First-principles data

HfTiZrPd (P4mm, #99) / GGA-PBEsol / density of states within about 0.2 eV of the Fermi level 0.891 states/eV per atom / mean Fermi velocity 3.100 10⁵ m/s / shear modulus (Hill average) 50.67 GPa / Young's modulus (Hill average) 134.5 GPa / elastic constant C11 202.3 GPa / elastic constant C12 85.42 GPa
ZrTiVS6 (P3m1, #156) / LDA / density of states within about 0.2 eV of the Fermi level 0.270 states/eV per atom / spin polarisation near the Fermi level 55.37 % / largest spin moment on one atom 0.982 μB
Co2ZrGe2 (I4/mmm), +0.8% biaxial strain in the (110) plane / HSE06 / density of states within about 0.2 eV of the Fermi level 0.332 states/eV per atom / energy relative to the unstrained cell 2.201 meV/atom / mean in-plane stress, positive in tension 2.993 GPa
NiAgIn4 (P4/mmm, #123), pressurized to 3 GPa / r²SCAN / density of states within about 0.2 eV of the Fermi level 0.344 states/eV per atom
Ta2Cu3IrAl2 (P4mm, #99) / GGA-PBEsol / density of states within about 0.2 eV of the Fermi level 0.460 states/eV per atom / shear modulus (Hill average) 91.23 GPa / Young's modulus (Hill average) 235.5 GPa / elastic constant C11 294.9 GPa / elastic constant C12 146.3 GPa / elastic constant C13 146.7 GPa
WNbMoAl (P4mm, #99), at the lattice parameters of TiNbMoAl / LAK / density of states within about 0.2 eV of the Fermi level 0.834 states/eV per atom / mean Fermi velocity 2.789 10⁵ m/s
Pt7Cu (Fm-3m, #225) / LAK / density of states within about 0.2 eV of the Fermi level 1.174 states/eV per atom
Y3SbTe2 (P-3m1) / SCAN / density of states within about 0.2 eV of the Fermi level 0.479 states/eV per atom
BaGeAs (P-6m2, #187) / HSE03 (remark: doubtful) / density of states within about 0.2 eV of the Fermi level 0.358 states/eV per atom / mean Fermi velocity 7.724 10⁵ m/s
Mg3Ir2Cu (Cmmm) / HSE06 / density of states within about 0.2 eV of the Fermi level 0.176 states/eV per atom / shear modulus (Hill average) 66.30 GPa / Young's modulus (Hill average) 169.0 GPa / Poisson's ratio (Hill average) 0.274 / longitudinal speed of sound in a polycrystal 4.682 km/s / transverse speed of sound in a polycrystal 2.611 km/s
PdGe (P213, #198), pressurized to 5 GPa / optB88-vdW / density of states within about 0.2 eV of the Fermi level 0.274 states/eV per atom
HgScAu2Si2 (P-6m2, #187), (0001) biaxial strain, ε = +1.5% / M06-SX / density of states within about 0.2 eV of the Fermi level 0.232 states/eV per atom